aqueous cleavage of the Si-O bond of Si(CH3)2-O in the ring Si(CH3)2O(SiH2O) (a cluster model of a low-k organosilicate) by F⁻, explicit solvation by 3 further H2O, 1 mol dm⁻³ etchant, by an associative mechanism / PBE0-D3(BJ)/SMD//B3LYP-D4 (remark: this method missed its lab check) / effective activation Gibbs energy at 25 °C (maximum rise above the lowest preceding minimum, reactants included) 40.3 kJ/mol / base-10 logarithm of the per-bond Eyring rate in s⁻¹ at 25 °C and an etchant concentration of 1 mol L⁻¹ 5.7
aqueous-phase reaction of NH$_{2}$O⁻ with the hydrogen-terminated Si10 cage that cleaves the SiH(OH)-Si bond at an edge site representing the (100) surface, explicit solvation by 3 further H2O, 1 mol dm⁻³ etchant, by an associative mechanism / LC-ωPBE-D3(BJ)/SMD//B3LYP-D4 (remark: this method missed its lab check) / effective activation Gibbs energy at 25 °C (maximum rise above the lowest preceding minimum, reactants included) 41.5 kJ/mol / base-10 logarithm of the per-bond Eyring rate in s⁻¹ at 25 °C and an etchant concentration of 1 mol L⁻¹ 5.5
the aqueous oxidation of the Si-Si bond of Si(OH)3-SiH2CH3 (a cluster model of carbon-doped silicon) by H2O2, 3 further explicit waters, etchant at 1 mol/L, multistep oxidation / r²SCAN-D4/SMD//B3LYP-D4 (remark: this method missed its lab check) / effective activation Gibbs energy at 25 °C (maximum rise above the lowest preceding minimum, reactants included) 66.6 kJ/mol / base-10 logarithm of the per-bond Eyring rate in s⁻¹ at 25 °C and an etchant concentration of 1 mol L⁻¹ 1.1
cleavage of the Si-O bond of Si(CH$_{3}$)$_{2}$-O by HF$_{2}$⁻ in aqueous solution, ring Si(CH$_{3}$)$_{2}$O(SiH$_{2}$O)$_{2}$ (cluster model of a low-k organosilicate), explicit solvation by 3 further H2O, 1 mol dm⁻³ etchant, by an associative mechanism / ωB97M-V/C-PCM//B3LYP-D4 (remark: this method missed its lab check) / effective activation Gibbs energy at 25 °C (maximum rise above the lowest preceding minimum, reactants included) 94.0 kJ/mol / base-10 logarithm of the per-bond Eyring rate in s⁻¹ at 25 °C and an etchant concentration of 1 mol L⁻¹ -3.7